Simulation summary

Compound  Case  Theory  Remark  Result
a-Ga-Zn-O (cation ratio Ga:Zn = 1:1)  O atom (bonded to 1 Ga and 3 Zn; 3.59 Å from the defect) at an O vacancy (charge +2; the missing O was bonded to 2 Ga and 1 Zn; nearest metals Zn at 1.6 Å, Ga at 2.2 Å, Ga at 2.6 Å, Zn at 3.2 Å and Ga at 3.3 Å)  DFT (r2SCAN)  such values missed their lab check; a learned potential made the glass; includes a lasting rearrangement of the glass; the sign means little, as η is near 1  ¹⁷O QCC (C_Q) -1.93 MHz; asymmetry parameter η of the electric field gradient tensor 0.93
a-In-Zn-O (cation ratio In:Zn = 1:5)  O atom (bonded to 1 In and 3 Zn at 1.95 to 2.13 Å), pristine structure from quench run 3  LAK on r2SCAN geometries  such values missed their lab check; a learned potential made the glass; the sign means little, as η is near 1  ¹⁷O QCC (C_Q) 2.84 MHz
a-In-Ga-O (cation ratio In:Ga = 1:1)  O atom (bonded to 3 In; 3.12 Å from the defect) at an O vacancy with one H 3.7 Å away (charge -1; as H on metal; the missing O was bonded to 1 In and 2 Ga; the metals nearest to the vacant site are In at 1.5 Å, In at 2.0 Å, In at 2.4 Å, In at 3.3 Å and Ga at 3.3 Å)  DFT (r2SCAN)  such values missed their lab check; a learned potential made the glass; it may ionize in a larger cell; metals trap two of the electrons, and in HSE06 such forms are almost never as stable as charge +1  ¹⁷O QCC (C_Q) 5.90 MHz; asymmetry parameter η of the electric field gradient tensor 0.57
a-Ga-Zn-O (cation ratio Ga:Zn = 5:1)  O atom (bonded to 3 Ga at 1.86 to 1.90 Å), pristine structure from quench run 6  LAK on r2SCAN geometries  such values missed their lab check; a learned potential made the glass  ¹⁷O QCC (C_Q) 5.31 MHz